MoSe8Ti4 [C2/m] was studied in HSE06, where its maximum spin magnetic moment on a single atom equals 1.909 Bohr magnetons.